Calculated properties

We ran r2SCAN+rVV10//PBE0-D3(BJ) on the gas-phase reaction CH3C(CH2)NH2 → CH3CCH + NH3 (remark: not checked against measurements) and found that its reaction enthalpy Δ_rH at T = 298 K is 149.0 kJ mol⁻¹.

When the gas-phase reaction AlMe2Cl + HF → AlMe2F + HCl is calculated with CCSD(T)//PBE0-D3(BJ), the reaction enthalpy ΔH_r at T = 298 K is -24.4 kJ mol⁻¹.

We ran PBE0-D3(BJ)//ωB97X-D3(BJ) on the gas-phase reaction HCl + Si(OH)(OSiH3)3 → H2O + SiCl(OSiH3)3 (second reactant: a molecular model of a lone silanol; surface modeled: silica) (remark: not checked against measurements) and found that its enthalpy change of the reaction at 298 K is 8.3 kJ mol⁻¹.

When the gas-phase oxidative addition Rh(EtCp) + SiH4 → RhH(EtCp)(SiH3) is calculated with CCSD(T)//ωB97X-D3(BJ) (remark: the same calculation in ωB97M-V missed its lab check on transition metals' reaction enthalpies), the enthalpy change of the reaction at 298 K is -231.7 kJ mol⁻¹.

When the exchange reaction VCl₄(g) + AlH₃(g) → VHCl₃(g) + AlH₂Cl(g) is calculated with ωB97M-V//ωB97X-D3(BJ) (remark: not checked against measurements), the enthalpy change of the reaction at 298 K is -42.7 kJ mol⁻¹, the Gibbs free energy of reaction at 100 °C and 1 bar is -55.1 kJ mol⁻¹, the Gibbs free energy of reaction at 200 °C and 1 bar is -58.5 kJ mol⁻¹, the Gibbs free energy of reaction at 300 °C and 1 bar is -61.8 kJ mol⁻¹ and the Gibbs free energy of reaction at 400 °C and 1 bar is -65.2 kJ mol⁻¹.

When the gas-phase reaction SiCl3(NEtMe) → SiHCl3 + MeN=CHMe is calculated with ωB97M(2)//PBE0-D3(BJ) (remark: not checked against measurements), the reaction enthalpy ΔH_r at T = 298 K is 149.9 kJ mol⁻¹.

We ran PW6B95-D3(BJ)//ωB97X-D3(BJ) on the gas-phase reaction WF6 + Si(NH2)4 → W(NH2)F5 + SiF(NH2)3 (second reactant: a molecular model of an amino group; surface modeled: silicon nitride) (remark: not checked against measurements) and found that its enthalpy change of the reaction at 298 K is -52.9 kJ mol⁻¹.

When the gas-phase reaction Al(C2H5)2(hfac) → Al(C2H5)2 + hfac (hfac: hexafluoroacetylacetonate) is calculated with RPBE//PBE0-D3(BJ) (remark: not checked against measurements), the reaction enthalpy Δ_rH at T = 298 K is 500.1 kJ mol⁻¹.

We ran PBE0-D3(BJ)//ωB97X-D3(BJ) on the reaction SiH₂Cl₂(g) + Si₂Cl₆(g) → SiH₂ClSiCl₃(g) + SiCl₄(g) (remark: not checked against measurements) and found that its enthalpy change of the reaction at 298 K is 7.1 kJ mol⁻¹.

When the protonolysis reaction WOF₄(g) + CH₃OH(g) → WO(CH₃O)F₃(g) + HF(g) is calculated with PBE0-D3(BJ)//ωB97X-D3(BJ) (remark: the same calculation in ωB97M-V missed its lab check on transition metals' reaction enthalpies), the enthalpy change of the reaction at 298 K is -0.7 kJ mol⁻¹.

When the gas-phase reaction CrO2(OiPr)2 → CrO2H(OiPr) + Me2CO is calculated with ωB97M(2)//PBE0-D3(BJ) (remark: not checked against measurements), the reaction enthalpy ΔH_r at T = 298 K is 145.0 kJ mol⁻¹.

We ran PBE0-D3(BJ) on the gas-phase reaction ZrEt4 + H2O → ZrEt3(OH) + C2H6 (remark: not checked against measurements) and found that its reaction enthalpy ΔH_r at T = 298 K is -187.4 kJ mol⁻¹ and its entropy of reaction at 298 K and 1 bar is -5 J/(mol K).

We ran ωB97M(2)//PBE0-D3(BJ) on the gas-phase reaction BCl2(NHMe) → BHCl2 + HN=CH2 (remark: not checked against measurements) and found that its reaction enthalpy ΔH_r at T = 298 K is 243.2 kJ mol⁻¹.

When the gas-phase reaction Rh(EtCp)(chd) → Rh(cyclo[CH2CHCHCHCHCH]) + cyclo[C(CH2CH3)CHCH2CHCH] (chd: 1,3-cyclohexadiene) is calculated with ωB97M-V//PBE0-D3(BJ) (remark: not checked against measurements; a ground state's spin is unsure), the reaction enthalpy Δ_rH at T = 298 K is 344.6 kJ mol⁻¹.

When the gas-phase reaction Pt(CH3)2(cod) → Pt(CH3)2 + cod (cod: 1,5-cyclooctadiene) is calculated with ωB97M(2)//PBE0-D3(BJ) (remark: not checked against measurements), the reaction enthalpy Δ_rH at T = 298 K is 259.9 kJ mol⁻¹.

We ran ωB97M-V//PBE0-D3(BJ) on the gas-phase reaction Y(OMe)3 → YH(OMe)2 + HCHO (remark: not checked against measurements) and found that its reaction enthalpy ΔH_r at T = 298 K is 261.8 kJ mol⁻¹, its Gibbs free energy of reaction at 298 K and 1 bar is 217 kJ mol⁻¹, its Gibbs free energy of reaction at 500 K and 1 bar is 185 kJ mol⁻¹ and its Gibbs free energy of reaction at 700 K and 1 bar is 153 kJ mol⁻¹.

We ran PW6B95-D3(BJ)//ωB97X-D3(BJ) on the gas-phase abstraction Ni(tmeda)Cl2 + H → Ni(tmeda)Cl + HCl (tmeda: tetramethylethylenediamine) (remark: the same calculation in ωB97M-V missed its lab check on transition metals' reaction enthalpies) and found that its enthalpy change of the reaction at 298 K is -82.7 kJ mol⁻¹.

When the gas-phase reaction dmbd → CH3C(CH2)CCH2 + CH3 (dmbd: 2,3-dimethylbutadiene) is calculated with PBE0-D3(BJ), the reaction enthalpy Δ_rH at T = 298 K is 370.2 kJ mol⁻¹ and the entropy of reaction at 298 K and 1 bar is 194 J/(mol K).

When the gas-phase reaction Ta(OMe)5 + H2O → Ta(OH)(OMe)4 + MeOH is calculated with r2SCAN-D4//PBE0-D3(BJ) (remark: not checked against measurements), the reaction enthalpy ΔH_r at T = 298 K is 4.7 kJ mol⁻¹.

When the gas-phase reaction SiMe3(NEtMe) → SiMe3(NHMe) + C2H4 is calculated with ωB97M-V//PBE0-D3(BJ) (remark: not checked against measurements), the reaction enthalpy ΔH_r at T = 298 K is 75.9 kJ mol⁻¹, the Gibbs free energy of reaction at 298 K and 1 bar is 25 kJ mol⁻¹, the Gibbs free energy of reaction at 500 K and 1 bar is -11 kJ mol⁻¹ and the Gibbs free energy of reaction at 700 K and 1 bar is -46 kJ mol⁻¹.

When the protonolysis reaction MoO₂I₂(g) + CH₃OH(g) → MoO₂(CH₃O)I(g) + HI(g) is calculated with r2SCAN-D4//ωB97X-D3(BJ) (remark: the same calculation in ωB97M-V missed its lab check on transition metals' reaction enthalpies), the enthalpy change of the reaction at 298 K is 2.2 kJ mol⁻¹.

When the gas-phase reaction Si(NCO)4 + HF → SiF(NCO)3 + HNCO is calculated with PBE0-D3(BJ) (remark: not checked against measurements), the reaction enthalpy ΔH_r at T = 298 K is -44.7 kJ mol⁻¹ and the entropy of reaction at 298 K and 1 bar is 39 J/(mol K).

We ran ωB97M(2)//PBE0-D3(BJ) on the gas-phase reaction CH3CHCHCCH → CH2CHCHCCH + H and found that its reaction enthalpy Δ_rH at T = 298 K is 352.5 kJ mol⁻¹.

We ran ωB97M-V//PBE0-D3(BJ) on the gas-phase reaction Hf(iPr)(OMe)3 → HfH(OMe)3 + propene (remark: not checked against measurements) and found that its reaction enthalpy ΔH_r at T = 298 K is 96.9 kJ mol⁻¹, its Gibbs free energy of reaction at 298 K and 1 bar is 50 kJ mol⁻¹, its Gibbs free energy of reaction at 500 K and 1 bar is 15 kJ mol⁻¹ and its Gibbs free energy of reaction at 700 K and 1 bar is -19 kJ mol⁻¹.

When the gas-phase reaction CH3CH2SH + Si(O)(OSiH3)3 → CH2CH2SH + Si(OH)(OSiH3)3 (second reactant: a molecular model of a non-bridging oxygen, which is an Si-O radical; surface modeled: silica) is calculated with ωB97M-V//ωB97X-D3(BJ) (remark: not checked against measurements), the enthalpy change of the reaction at 298 K is -86.9 kJ mol⁻¹, the Gibbs free energy of reaction at 100 °C and 1 bar is -87.1 kJ mol⁻¹, the Gibbs free energy of reaction at 200 °C and 1 bar is -87.8 kJ mol⁻¹, the Gibbs free energy of reaction at 300 °C and 1 bar is -88.9 kJ mol⁻¹ and the Gibbs free energy of reaction at 400 °C and 1 bar is -90.1 kJ mol⁻¹.

We ran CCSD(T)//ωB97X-D3(BJ) on the gas-phase oxidative addition CoCp(CO) + CH3OH → CoH(CH3O)Cp(CO) (remark: the same calculation in ωB97M-V missed its lab check on transition metals' reaction enthalpies; a large T1 diagnostic) and found that its enthalpy change of the reaction at 298 K is -7.9 kJ mol⁻¹.

When the gas-phase reaction MoOCl4 → MoOCl3 + Cl is calculated with rev-vdW-DF2//PBE0-D3(BJ), the reaction enthalpy Δ_rH at T = 298 K is 248.0 kJ mol⁻¹.

When the exchange reaction MoOF₄(g) + SiH(CH₃)₃(g) → MoH(O)F₃(g) + SiF(CH₃)₃(g) is calculated with CCSD(T)//ωB97X-D3(BJ) (remark: not checked against measurements), the enthalpy change of the reaction at 298 K is -46.9 kJ mol⁻¹.

When the gas-phase reaction POF3 → PF2O + F is calculated with PBE0-D3(BJ) (remark: not checked against measurements), the reaction enthalpy Δ_rH at T = 298 K is 568.3 kJ mol⁻¹ and the entropy of reaction at 298 K and 1 bar is 159 J/(mol K).

We ran PW6B95-D3(BJ)//ωB97X-D3(BJ) on the gas-phase ligand exchange InCp + AlCl3 → InCl + AlCpCl2 (remark: not checked against measurements) and found that its enthalpy change of the reaction at 298 K is 17.2 kJ mol⁻¹.

When AlH(CH₃)₂ + NH₂ → Al(CH₃)₂ + NH₃ (abstraction, gas phase) is calculated with r2SCAN-D4//ωB97X-D3(BJ), the enthalpy change of the reaction at 298 K is -89.1 kJ mol⁻¹.

We ran PBE0-D3(BJ) on the gas-phase reaction Rh(Me-amd)(C2H4)2 + H2 → RhH(C2H4)2 + HMe-amd (Me-amd: N,N'-dimethylacetamidinato) (remark: not checked against measurements) and found that its reaction enthalpy ΔH_r at T = 298 K is 81.7 kJ mol⁻¹ and its entropy of reaction at 298 K and 1 bar is 64 J/(mol K).